Computed values

Q: What does a dielectric-dependent hybrid+SOC give for Sr0.5Ca0.5Zr0.75Hf0.25O3/PbTiO3 on YSc0.25In0.75O3(001) (remark: this method failed a lab check: barrier for electrons)?
A: The conduction band offset (PbTiO3 relative to Sr0.5Ca0.5Zr0.75Hf0.25O3) is -2.13 eV.

Q: What does HSE06+SOC give for the junction between Si1−xGex (x = 0.40625) and Si on Si0.5Ge0.5(001)?
A: The conduction band offset (Si relative to Si0.59375Ge0.40625) is -0.339 eV, the valence band offset (Si0.59375Ge0.40625 relative to Si) is 0.208 eV, the computed energy gap of Si0.59375Ge0.40625 is 0.924 eV and the computed energy gap of Si is 0.793 eV.